Simulation summary

yttrium oxyiodide/In2Se3-oct heterobilayer
functional: r²SCAN+rVV10
binding energy per unit area: 11.3 meV Å⁻²
van der Waals gap: 3.67 Å
interfacial dipole step ΔV: -0.110 eV

SrFI/molybdenum disulfide heterobilayer
functional: r²SCAN+rVV10
binding energy per unit area: 12.1 meV Å⁻²
van der Waals gap: 3.66 Å
interfacial dipole step ΔV: -0.0748 eV

calcium iodide/tungsten disulfide heterobilayer
functional: r²SCAN+rVV10
binding energy per unit area: 11.5 meV Å⁻²
van der Waals gap: 3.61 Å
interfacial dipole step ΔV: -0.0765 eV

PtSSe on PtS2
functional: r²SCAN+rVV10
binding energy per unit area: 14.9 meV Å⁻²
van der Waals gap: 3.39 Å
interfacial dipole step ΔV: -0.102 eV